DFT results

Within HSE06 hybrid DFT, tetragonal Cs2Mg2Se2S [I4/mmm, no. 139] is found to have a calculated minimum direct band gap of 2.89 eV, a calculated band-gap energy (incl. SOC) of 2.50 eV, a crystal density of 3.96 g/cm^3 and a formation energy with respect to competing phases of 167 meV per atom.

Within HSE06 hybrid DFT, orthorhombic BiZnF7 [Imma, no. 74] is found to have a calculated minimum direct band gap of 3.12 eV and a calculated band-gap energy (incl. SOC) of 3.16 eV.

Within r2SCAN+rVV10, triclinic W2Tc2O13 [P-1, no. 2] is found to have a calculated minimum direct band gap of 1.68 eV.

monoclinic LiRuO3 [C2/m, no. 12] was studied in HSE06 hybrid DFT, where its calculated minimum direct band gap equals 2.58 eV.